Calculated properties

| Formula | Space group | Case | Method | Result | experiment |
|---|---|---|---|---|---|
| Co2WVSi2 | #26 | - | r2SCAN | density of states N(E) averaged over approximately EF ± 0.4 eV 0.603 states/eV per atom | - |
| wurtzite gallium arsenide | #186 | (10-10) face, 13.8 Å film | rSCAN | valence band maximum below the vacuum level 5.19 eV | GaAs (F-43m): ionisation energy = 5.5 eV (photoemission threshold) |
| NiCo2Si6 | P-3m1 | (11-20) surface, 5.6 Å film | SevenNet-l3i5 (machine-learned potential) | surface energy 1.56 J/m² | - |
| hexagonal cadmium sulfide | - | (11-20) face, 10.3 Å film | LDA | valence band maximum below the vacuum level 6.21 eV | CdS (P63mc): ionisation energy = 7.21 eV |